Q: What does DFT (LDA) give for TiO2 in the α-PbO2 structure with 2 Ti replaced by Nd and 1 oxygen vacancy in a cell of 8 formula units (lowest arrangement found, stress-free) (remark: the same calculation in r2SCAN+rVV10 missed its lab check; the rutile cell is partly reconstructed; the α-PbO2-type cell is probably only metastable; the α-PbO2-type cell is partly reconstructed; these methods wrongly put other TiO2 phases below rutile; the α-PbO2-type cell's phonons weren't tested)?
A: The E_rel (rutile reference) is -192.4 meV per formula unit.

Task: estimate the r2SCAN+rVV10 result for α-PbO2-type TiO2 with 2 Ce for Ti in 8 formula units (one quasi-random cell, stress-free) (remark: this method missed its lab check; the rutile cell is partly reconstructed; the α-PbO2-type cell is partly reconstructed; these methods wrongly put other TiO2 phases below rutile; the α-PbO2-type cell's phonons weren't tested).
Answer: E_rel (rutile reference) -122.6 meV per formula unit

Task: estimate the HSE06 on r2SCAN+rVV10 geometries result for α-PbO2-type TiO2 with 2 Hf for Ti in 8 formula units (one quasi-random cell, stress-free) (remark: the same calculation in r2SCAN+rVV10 missed its lab check; these methods wrongly put other TiO2 phases below rutile; the α-PbO2-type cell's phonons weren't tested).
Answer: E_rel (rutile reference) -32.2 meV per formula unit

Task: estimate the HSE06 on r2SCAN+rVV10 geometries result for α-PbO2-type TiO2 with 4 Al and 4 Sb both substituting for Ti per 8 formula units (lowest arrangement found, stress-free) (remark: the same calculation in r2SCAN+rVV10 missed its lab check; these methods wrongly put other TiO2 phases below rutile; the α-PbO2-type cell's phonons weren't tested).
Answer: E_rel (rutile reference) 28.5 meV per formula unit